PBEsol predicts that neutral V_Se in rocksalt PbSe (32-atom cell) (remark: doubtful: the moment doesn't fit the electron count, so bands are partly filled on this k-mesh) has a calculated gap between filled and empty levels of 0.000 eV.

PBE+D3(BJ) gives neutral V_Al (site 3 of 5) in rhombohedral Ga3Al5P4Sb4 (R3m, No. 160) (48-atom cell) a calculated gap between filled and empty levels of 0.000 eV.

r²SCANh predicts that As_S (next to 4 Cd) in trigonal Cd2ZnS3 (P3m1, No. 156) (1 in 12) has a calculated gap between filled and empty levels of 0.000 eV.

PBEsol gives neutral V_Te (site 4 of 6) in a sheet of BiSb3Te6 (20-atom cell) a calculated gap between filled and empty levels of 0.124 eV.

TASK predicts that Sb substituting for Mg in MgZnSe2 (P63mc) (25% Sb) has a calculated gap between filled and empty levels of 0.000 eV.

rev-vdW-DF2 gives I_Te in trigonal Te (P3_221, No. 154) (under +1% of biaxial strain in the (0001) plane, 3.7% I) a calculated gap between filled and empty levels of 0.000 eV.

PBE0@PBE gives neutral Si_i in α-cristobalite SiO2 (24-atom cell) a calculated gap between filled and empty levels of 3.576 eV.

PBE+D3 predicts that Sn_As (site 3 of 4) in rhombohedral ordered Ga0.25In0.75As (R3m, No. 160) (1 in 16) has a calculated gap between filled and empty levels of 0.000 eV.

LAK gives P_S in cubic ordered HgSe0.25S0.75 (P-43m, No. 215) (1 in 12) a calculated gap between filled and empty levels of 0.000 eV.

PBEsol predicts that a neutral Sb vacancy (site 2 of 2) in Al4PAsSb2 (P1) (32-atom cell) has a calculated gap between filled and empty levels of 0.000 eV.

PBE gives C_Ge in hexagonal ordered Sn0.5Ge0.5 (P6_3mc, No. 186) (1 in 24) a calculated gap between filled and empty levels of 0.000 eV.

HSE06 predicts that a neutral Fe vacancy in Fe2Se3O9 (P63/m) (28-atom cell) (remark: not the ground state) has a calculated gap between filled and empty levels of 1.189 eV, a net spin moment of the cell of 10 μB and a largest spin moment on one atom of 4.197 μB.

HSE06@PBE gives SnP2O6 (R3) a calculated gap between filled and empty levels of 3.018 eV.

optB86b-vdW gives trigonal Cd3ZnSe2Te2 (P3m1, No. 156) a calculated gap between filled and empty levels of 0.000 eV.

HSE06@PBE predicts that C_N (site 4 of 4) in alpha-Ge3N4 (1 in 16) has a calculated gap between filled and empty levels of 2.473 eV, a net spin moment of the cell of 1 μB and a largest spin moment on one atom of 0.253 μB.

PBEsol predicts that Nb2OC (Imm2) has a calculated gap between filled and empty levels of 0.000 eV.

HSE06 gives neutral V_Sn in beta-SnTe (32-atom cell) a calculated gap between filled and empty levels of 0.000 eV, a net spin moment of the cell of 2 μB and a largest spin moment on one atom of 0.050 μB.

PBEsol predicts that a neutral As vacancy in In3PAsSb (P3m1) (24-atom cell) (remark: doubtful: the moment doesn't fit the electron count, so bands are partly filled on this k-mesh) has a calculated gap between filled and empty levels of 0.000 eV.

PBE predicts that neutral Mn_i in rhombohedral MnSe (R-3m, No. 166) (28-atom cell) has a calculated gap between filled and empty levels of 0.000 eV.

LDA predicts that a neutral Te vacancy (site 2 of 2) in InTe (R3m) (under +1.2% of biaxial strain in the (0001) plane, 28-atom cell) has a calculated gap between filled and empty levels of 0.000 eV.

LDA gives a neutral Al-on-In antisite (site 1 of 2) in In2Ga3AlSb6 (P3m1) (36-atom cell) a calculated gap between filled and empty levels of 0.000 eV.

HSE06 gives N_O (site 2 of 2) in rhombohedral Mg2TiGeO6 (R3, No. 146) (1 in 24) a calculated gap between filled and empty levels of 2.893 eV, a net spin moment of the cell of 1 μB and a largest spin moment on one atom of 0.622 μB.

PBE predicts that Sn_In in monoclinic InAlGaBP4 (Pm, No. 6) (1 in 4) has a calculated gap between filled and empty levels of 0.000 eV.

HSE06 predicts that neutral V_Sn (6-fold site) in spinel Sn3N4 (28-atom cell) has a calculated gap between filled and empty levels of 0.000 eV, a net spin moment of the cell of 4 μB and a largest spin moment on one atom of 0.566 μB.